{"formula": "wurtsalt N2ZnZr", "sg": "P3m1", "xc": "DFT-LDA", "volume [Å³/atom]": 11.6}
{"formula": "molybdenum platinum germanide MoPtGe", "sg": "P2_1/m", "xc": "PET-OMat-S (machine-learned potential)", "volume [Å³/atom]": 15.7}
{"formula": "AcInLi2SSe3", "sg": "Cm", "xc": "r2SCAN+D3(BJ)-ATM+SOC", "volume [Å³/atom]": 24.1}
{"formula": "BaAuInGa2", "sg": "Imm2", "xc": "MACE-MPA-0 (machine-learned potential)", "volume [Å³/atom]": 25.2}